Simulation summary

an oxygen vacancy with N added, close to the interface between SiO2 and Si(001) (model 2) (0.8 Å into the Si from interface 1) was studied in r²SCAN (remark: one site in one model; shallow levels aren't counted; includes a wider rearrangement of the stack; its depth differs with its charge), where its energetically favored charge state with EF at the VBM of silicon equals 1 e and its stable charge q with the Fermi energy at the bottom of the Si conduction band equals 0.00 e.

interstitial Si near the interface of HfO2/SiO2 on Si(001) (1.7 Å into the amorphous SiO2 from interface 2, the first interface of SiO2 with HfO2, bonded to 2 O at charge +2, bonded to 3 O + 1 Si at charge 0) was studied in TASK (remark: one site in one model; shallow levels aren't counted; includes a wider rearrangement of the stack; the defect moves or rebonds away from this site), where its energetically favored charge state with EF at the VBM of silicon equals 2 e and its stable charge q with the Fermi energy at the bottom of the Si conduction band equals 0.00 e.

a Si vacancy with added H near the interface of HfO2 on Si(001) (3.1 Å into the Si from interface 1, the upper (001) face of Si against HfO2) was studied in HSE06 (remark: one site in one model; shallow levels aren't counted; the passivant doesn't stay bonded at the defect; includes a wider rearrangement of the stack; its rebonding leaves an atom further out short of a bond; the defect moves or rebonds away from this site; its depth differs with its charge), where its energetically favored charge state with EF at the VBM of silicon equals 3 e and its stable charge q with the Fermi energy at the bottom of the Si conduction band equals -1 e.

an N vacancy with added H and F near the interface of Si3N4 on Si(001) (0.1 Å into the Si from interface 1) was studied in TASK (remark: one site in one model; shallow levels aren't counted), where its energetically favored charge state with EF at the VBM of silicon equals 1 e and its stable charge q with the Fermi energy at the bottom of the Si conduction band equals 0.00 e.

Within TASK, the H-decorated O vacancy close to the interface of Si4O5N2 on Si(001) (0.6 Å into the amorphous Si4O5N2 from interface 1) (remark: one site in one model; shallow levels aren't counted) is found to have an energetically favored charge state with EF at the VBM of silicon of 1 e and a stable charge q with the Fermi energy at the bottom of the Si conduction band of -1 e.